crystal	symmetry	system	theory	result
orthorhombic Mg2InBi	Pmmn	-	DFT-r2SCAN	formation energy -0.06 eV per atom
cubic MnRuCoGa(110) surface	F-43m	film 6.1 angstroms in thickness	DFT-HSE06	magnetic moment 1.34 μB per atom